With transition-state theory on r2SCAN+rVV10, we obtain for the etch step (*Ge)(*GeH)(*Si)Si(OH) + H2O(g) + H2O(g) → (*Ge)(*GeH)Si(OH)2 + *SiH + H2O(g) (H2O breaking the Si-Si back bond, with a second H2O as the proton's relay) on Si0.5Ge0.5(100), with OH on each dimer's Si and H on its Ge, on alternate sides of the row (at the Si that starts bonded to O at 1.66, Si at 2.36, Ge at 2.40 and Ge at 2.47 Å, whose 2.36 Å bond breaks, 1.22 nm² cell) (remark: this method missed its lab check on barriers; one random arrangement of the alloy) a log10 of the rate constant of crossing the barrier in s⁻¹ (from the adsorbed state, 25 °C) of -15.8, a log10 of the rate constant of crossing the barrier in s⁻¹ (from the adsorbed state, 250 °C) of -4.4 and a log10 of the rate constant of crossing the barrier in s⁻¹ (from the adsorbed state, 600 °C) of 1.7.

Calculations on [Cu(NH3)(OH)] in aqueous solution (linear, spin multiplicity 1) with B3LYP-D4/C-PCM with no outer waters yield a bond length from Cu to ammonia of 1.919 Å and a bond length from Cu to hydroxide of 1.845 Å.

With rev-vdW-DF2//r2SCAN+rVV10, we obtain for tricarbonyl(trimethylenemethane)ruthenium adsorbed on a full inhibitor layer of butanethiol (bound by BuSH → C4H9S* + ½ H2; 5.4 per nm²) on bare Pt(111) (1.67 nm² cell) (remark: not checked against measurements) a molecular adsorption energy (negative if bound) of -0.33 eV.

With rev-vdW-DF2, we obtain for the reaction SiH3SiH2SiH2* → SiH2SiH2* + SiH3* on Si-terminated Mo3Si(110) (remark: not checked against measurements; an adsorbate has partly split) a reaction energy (each species adsorbed separately) of -1.05 eV.

With G0W0 from r2SCAN + r2SCAN relaxation energies, we obtain for substitutional Sn on the Zr site (Sn_Zr) in ZrO2 [Pca21, #29] (remark: the host's gap may be too narrow; the carriers probably lie mostly on the host's atoms; not converged with the cell's size; not checked against measurements) a transition level above valence band (0/-2) of 4.42 eV.

With ωB97M-V without VV10//ωB97X-D3(BJ), we obtain for gaseous ZnCl(acac) (name: (acetylacetonato)chlorozinc) a dipole moment of 6.10 D.

Calculations on Ti2PbC [P63/mmc] (r2SCAN structure) with LAK + Boltzmann transport with a constant mean free path (remark: the same calculation in r2SCAN missed its lab check; so anisotropic that a polycrystal's value can lie far from the mean) yield an ordinary weak-field Hall coefficient at 295 K (negative if electron-like) (field along a) of -2.49 ×10⁻¹⁰ m³/C, an ordinary weak-field Hall coefficient at 295 K (negative if electron-like) (field along c) of -1.99 ×10⁻¹⁰ m³/C and an ordinary weak-field Hall coefficient at 295 K (negative if electron-like) (averaged over directions) of -2.32 ×10⁻¹⁰ m³/C.

With HSE06, we obtain for interstitial Cu in monoclinic HfO2 [P21/c] (charge 0, spin 1/2, about C1 symmetry, nucleus: Hf with 7 O at 2.08 to 2.26 Å and 1 Cu at 2.70 Å, 2.7 Å from the atom with the most spin) (remark: this charge is never the stable one) a net spin on the atom (in its Voronoi cell) of 0.111 electrons, a net s spin on the atom (in its PAW sphere) of 0.001 electrons, a net p spin on the atom (in its PAW sphere) of 0.002 electrons and a net d spin on the atom (in its PAW sphere) of 0.095 electrons.

With rev-vdW-DF2, we obtain for an ordered monolayer of the carboxylic acid C9H18O2 (R-COOH → RCOO* + ½ H2, R = octyl) on bare Au(111) (3.92 molecules per nm², 2 per cell) (remark: this kind of calculation missed its lab check; such tilts were far too large; without the herringbone reconstruction) a mean tilt of the tails from the surface normal of 46.5 degrees.

Calculations on an interstitial O2 molecule in amorphous InGaZnO4 (cooled at 3 K/ps) (at a site beside a void where it rests at charge 0 as a triplet O2 molecule, with O bonded to Zn at 2.25 Å, and O bonded to In at 2.52 Å) with HSE06 (relaxed in HSE06) (remark: a learned potential made the glass; not checked against measurements, and a related check on crystals missed; one site in one model) yield a transition level below conduction band (0/-2) of 0.74 eV, a transition level below conduction band (0/-1) of 0.99 eV and a transition level below conduction band (-1/-2) of 0.49 eV.

Calculations on a Si DB backed by three Si atoms near the Si(001)/HfO2 interface (depth 0.6 Å in the Si, upper (001) face against HfO2, interface 1) with HISS (remark: one site in one model; a nearby site is lower; a lower state of another sort isn't counted; the same calculation in HSE06 failed its lab check) yield an effective correlation energy U (charge 0) of 1.01 eV.

Calculations on the reaction N-H* + MoO2Cl2 → N-MoO2Cl* + HCl on TiN(111), with a full layer of NH in the places of the next N (0.93 nm² cell) with r2SCAN+rVV10 (remark: not checked against measurements) yield a reaction energy (from the separated reactants to the adsorbed products) of -1.23 eV, a reaction energy (from the separated reactants to the separated products) of -0.97 eV and a desorption energy of the gaseous product of 0.25 eV.

Calculations on the dissociation of cyclo[C(CHC)CCCHCH]* into cyclo[CCCCHCH]* and CHC* on Ru(10-15) with rev-vdW-DF2 yield a C-C distance in the transition state (breaking bond) of 2.04 Å, a magnitude of the transition state's imaginary frequency (rigid slab) of 483 cm-1, a net Bader charge on the adsorbate in the transition state of -1.61 e and a zero-point correction to the forward barrier of -0.09 eV.

Calculations on (cyclopentadienyl)tris(dimethylamido)hafnium adsorbed on a full inhibitor layer of CF3COOH (bound by CF3COOH + NH2* → C2O2F3* + NH3; 3.4 per nm²) on a-Si3N4 with 4.3 NH2/nm² and 4.3 NH/nm² (in-plane cell area 1.16 nm²) with ωB97M-V//r2SCAN+rVV10 (remark: not checked against measurements; one patch of a glass that a learned potential made; the slab has a lower form) yield a molecular adsorption energy (negative if bound) of -0.90 eV.

With B3LYP-D4/C-PCM with 12 explicit outer waters, we obtain for [Pd(OH)3(H2O)3]+ (solvent: water) (octahedral, S = 0) a mean bond length from Pd to hydroxide of 1.955 Å, a mean bond length from Pd to water of 2.069 Å, a mean number of hydrogen bonds donated to the outer waters of 7.7 and a mean number of hydrogen bonds accepted from the outer waters of 5.

With HSE06 on r2SCAN geometries, we obtain for an O atom (bonded to 2 In and 1 Ga; 3.79 Å from the defect) at an O vacancy holding one H (charge +1; as H on metal; the missing O was bonded to 3 In and 1 Zn; nearest metals Zn at 1.6 Å, In at 2.1 Å, In at 2.6 Å, Zn at 3.0 Å and In at 3.0 Å) in amorphous In-Ga-Zn-O (In:Ga:Zn = 5:1:3) (remark: such values missed their lab check; a learned potential made the glass) a quadrupole coupling C_Q of ¹⁷O of 3.85 MHz.

With BEEF-vdW on rescaled rev-vdW-DF2 geometries, we obtain for Ga substituting for one Ru atom at a depth of 4.3 Å in Al-terminated RuAl(100) (remark: the same calculation in rev-vdW-DF2 missed its lab check on pure metals) a substitution energy (Ga taken from gaseous GaH3 minus 3/2 H2, Ru returned to solid Ru) of -0.86 eV.

With binary-encounter-Bethe (BEB) theory on Hartree-Fock orbitals with an ωB97M-V threshold, we obtain for gaseous ZrCl3(OiPr) (name: trichloro(isopropoxo)zirconium) (remark: not checked against measurements; Hartree-Fock's electronic state may differ from DFT's) a total electron-impact ionization cross section at 12 eV of 0.324 Å², a total electron-impact ionization cross section at 15 eV of 2.18 Å², a total electron-impact ionization cross section at 20 eV of 7.26 Å², a total electron-impact ionization cross section at 30 eV of 14.3 Å², a total electron-impact ionization cross section at 50 eV of 20.3 Å² and a total electron-impact ionization cross section at 70 eV of 21.7 Å².

With PBEsol + Landauer transport, we obtain for F_i at the (113) twin boundary in TiSi2 (C54) (1.4 solute atoms per square nanometre, a-axis shortest, c-axis longest) (remark: the same calculation in r2SCAN missed its lab check on pure metals' clean boundaries; may not be converged) a specific resistance added to the clean boundary's of 0.13 fΩ m², a specific resistance of 1.79 fΩ m², a mean electron reflection probability of 51.8 % and a Landauer conductance per area of 0.2894 ×10¹⁵ S/m².

With HSE06, we obtain for an interstitial N2 molecule in amorphous In-Ga-Zn oxide (In:Ga:Zn = 2:3:1) (EF = E_CBM, with respect to N2(g), site bordering a void, geometry at charge 0: N2 molecule, both N atoms without metal bonds) (remark: a learned potential made the glass; not checked against measurements; without dispersion; one site in one model) a formation energy (charge 0) of 1.33 eV.

Calculations on Y2Ni2In [P4/mbm] (r2SCAN structure) with LAK + Boltzmann transport with a constant mean free path (remark: not checked against measurements) yield a transverse orbital magnetoresistance Δρ/ρ (averaged over three axes, with field times mean free path at 100 T nm) of 2.9 %, a transverse orbital magnetoresistance Δρ/ρ (averaged over three axes, with field times mean free path at 1000 T nm) of 62 %, a longitudinal orbital magnetoresistance Δρ/ρ (averaged over three axes, with field times mean free path at 100 T nm) of 1.0 % and a longitudinal orbital magnetoresistance Δρ/ρ (averaged over three axes, with field times mean free path at 1000 T nm) of 12 %.

Calculations on electron-impact dissociative attachment of CCl2I gas forming CClI and Cl⁻ with r2SCAN-D4//ωB97X-D3(BJ) (remark: not checked against measurements) yield a thermochemical threshold energy at 0 K of -0.42 eV.

Calculations on one H2O molecule in hydrogenated amorphous silicon carbide (SiC:H) with 42% H (modelled as Si40C44H60) (at one cell's bottleneck, centred 1.4 Å from the nearest atom of the undisturbed glass, closest contact H to H 1.45 Å, at the transition state) with r2SCAN+rVV10 (remark: the glass is a bond-switching model) yield a harmonic wavenumber of the guest with the glass held still (highest mode) of 3760 cm-1, a harmonic wavenumber of the guest with the glass held still (2nd highest mode) of 3540 cm-1, a harmonic wavenumber of the guest with the glass held still (3rd highest mode) of 1550 cm-1, a harmonic wavenumber of the guest with the glass held still (4th highest mode) of 500 cm-1, a harmonic wavenumber of the guest with the glass held still (5th highest mode) of 430 cm-1 and a harmonic wavenumber of the guest with the glass held still (6th highest mode) of 270 cm-1.

Calculations on InAs (F-43m) with Mg on 1.56% of the In sites (2.8×10²⁰ cm⁻³) (periodic array of neutral dopants, at the undoped r2SCAN+rVV10 lattice, no spin-orbit coupling) with r²SCAN (remark: the same calculation in HSE06 missed its lab check) yield a calculated change in the band gap on doping (between the host-like band edges) of 0.035 eV.

Calculations on the gas-phase dissociative ionization e⁻ + ZnCl → Zn⁺ + Cl + 2 e⁻ with CCSD(T)//ωB97X-D3(BJ) (remark: not checked against measurements) yield a thermochemical threshold energy at 0 K of 11.49 eV.

Calculations on gaseous Al(C5Me5) (name: (pentamethylcyclopentadienyl)aluminium) with binary-encounter-Bethe (BEB) theory on Hartree-Fock orbitals with an ωB97M-V threshold (remark: not checked against measurements) yield a total electron-impact ionization cross section at 50 eV of 26.0 Å², a total electron-impact ionization cross section at 70 eV of 27.0 Å², a total electron-impact ionization cross section at 100 eV of 25.9 Å², a total electron-impact ionization cross section at 200 eV of 20.1 Å², a total electron-impact ionization cross section at 500 eV of 11.6 Å² and a total electron-impact ionization cross section at 1000 eV of 7.01 Å².

Calculations on the F-O pair (F_i–O_C) in 4H-SiC (4H polytype, charge 0, spin 1/2, on the quasi-cubic site of C, about Cs symmetry, nucleus: O with 2 Si at 1.63 Å, part of the defect, 2.94 Å from the atom with the most spin) with r2SCAN on HSE06 geometries yield a quadrupole coupling eQVzz/h of ¹⁷O of -5.85 MHz and a net spin on the atom (in its Voronoi cell) of 0.011 electrons.

Calculations on the reaction Mg(HCOO)* + F* → Mg vacancy + MgF(HCOO)(g) at a top Mg atom (originally bonded to 5 F) on (110) surface of MgF2 (1.58 nm² slab cell) with RPBE//r2SCAN+rVV10 (remark: not checked against measurements) yield a desorption energy of the etch product of 3.95 eV.

Calculations on S at a substitutional site (S_Nb) in Nb [Im-3m, #229] with r²SCAN (remark: not checked against measurements) yield a formation energy relative to that of S's most stable site of 0.49 eV.

Calculations on (CH3)2NNH2* → N(CH3)2* + NH2* on Cu(111) with optB88-vdW//rev-vdW-DF2 (remark: the same calculation in rev-vdW-DF2 missed its lab check) yield an activation barrier from the adsorbed reactant of 0.81 eV and an energy of the transition state relative to the gas-phase reactant of -0.14 eV.

With PBEsol ΔSCF on r2SCAN+rVV10 geometries, we obtain for a Cl atom (bonded to Hf, and to Si of the surface; one of 2 alike) of intact adsorbed HfCl4 on bare CoSi2(111) slab whose topmost trilayer is Si–Co–Si (adsorbate coverage of 0.91 per nm²) (remark: not checked against measurements; at best metastable, as a reacted form is lower) a core-level Cl 2p3/2 binding-energy shift (relative to Cl bonded to Hf in gaseous HfCl4, after adding the adsorbate-free surface's work function) of -2.08 eV.

With HSE06, we obtain for P incorporated in place of trivalent C (bonded to three Si) near the interface between SiO2 and basal-plane 4H-SiC (1.0 Å into the 4H-SiC from its (000-1) carbon-face interface with SiO2 (interface 2)) (remark: one site in one model; not checked against measurements) a passivation reaction energy (negative if exothermic) exchanging atoms with black P and graphite (Fermi level at mid-gap of 4H-SiC) of -1.07 eV.